Computed values

compound	space group	system	method	result
TiSn15H64	P1	(101) surface	r2SCAN+rVV10	surface energy 0.08 J m-2
NiGeTeO6	P4_2nm, tetragonal	-	r2SCAN+U	E_f -1.46 eV/atom
MgGeAs2	I-42d	Zn on Ge's site	r2SCAN, against HSE06's band edges	depth ΔE of the deepest defect level from the closer of Ec and Ev 0.54 eV
ScCu4Al	Cmmm	-	derived from r2SCAN, and from the RPA on the lowest face (on RPBE's orbitals, with r2SCAN's relaxation)	shear modulus × atomic spacing / surface energy (RPA) 8.3
Eu5Ru2O12	C2/m	-	r²SCAN	magnetization M 0.00 μB/atom
Ir8TiNi7La16O48	P-1, triclinic	-	r2SCAN+U	E_f -2.56 eV/atom
Al3Ni2Gd	P6/mmm, hexagonal	-	r²SCAN	spin polarization of the current (negative for minority spin) 7 %; minimum plasma frequency over all directions 3.24 eV; largest plasma energy ħω_p along any direction 4.39 eV; resistivity–MFP product 20.0 10⁻¹⁶ Ω m²; resistivity–mean free path product along the most favorable axis 14.9 10⁻¹⁶ Ω m²; highest ρλ among the transport axes 24.0 10⁻¹⁶ Ω m²
GaAuSr	P2_13, cubic	-	r2SCAN+rVV10	E_f -0.68 eV/atom
Mg2Cd2TeSe3	C2	-	HSE06	calculated lowest direct bandgap 2.38 eV
Ti4SiN3	P63/mmc	-	r²SCAN	rigidity modulus 149 GPa; Young's modulus 368 GPa
AlGaCu2S4	I-4, tetragonal	interstitial iron atom	the study of a defect in HSE06 (with r2SCAN's lattice and size correction)	depth of the defect donor level from the conduction band edge (HSE06 hybrid functional) 0.79 eV; deepest defect energy level above the VBM or below the CBM, whichever is closer (DFT-HSE06) 0.79 eV
InCa2N(0 0 1) surface	Cmcm, orthorhombic	-	r²SCAN	surface energy 0.69 J m-2